First-principles data

V₂MoO₈ in C2, no. 5; r2SCAN+rVV10 (remark: doubtful: it includes the strain energy of another functional's geometry); energy per atom referenced to the Cmm2 atomic arrangement 1.631 meV per atom
Ga₂In₂P₃As in Cmm2, no. 35, P1 order; sX-LDA (remark: doubtful: it includes the strain energy of another functional's geometry); energy per atom referenced to the Cmm2 atomic arrangement 0.585 meV per atom
Li₃NbS₂Se₂ in Cc, no. 9; PBEsol (remark: doubtful: a label or description may not fit the structure that was computed); energy per atom referenced to the Cmm2 atomic arrangement 0.723 meV per atom
In₂Ga₂PAs₃ in Cc, no. 9, P1 order with 58% unlike pairs; PET-MAD-S 1.6 (machine-learned potential); energy per atom referenced to the Cmm2 atomic arrangement 4.900 meV per atom